Simulation summary

θ-alumina, aluminum vacancy adjacent to a hydrogen interstitial, charge +1, spin 3/2, on the Al site with 4 O at a mean 1.77 Å, about Cs symmetry, nucleus: Al with 6 O at 1.84 to 1.96 Å, part of the defect, 3.49 Å from the atom with the most spin by HSE -> ²⁷Al nuclear quadrupole coupling constant (NQCC) -6.86 MHz, nuclear quadrupole coupling asymmetry η 0.44, Voronoi spin population of the atom -0.020 electrons, net s-electron spin within the atom's projector augmented-wave sphere -0.007 electrons, spin-up minus spin-down p occupation in the atom's PAW sphere -0.011 electrons, d-projected spin magnetization within the atom's PAW sphere -0.003 electrons
wurtzite AlN (space group P63mc), Mg on Al's site next to Y on Al's site, charge +1, spin 1, about C1 symmetry, nucleus: Al with 4 N at 1.86 to 1.90 Å, 3.31 Å from the atom with the most spin by DD-PBE0 on HSE06 geometries -> ²⁷Al nuclear quadrupole coupling constant (NQCC) 5.16 MHz, Voronoi spin population of the atom -0.006 electrons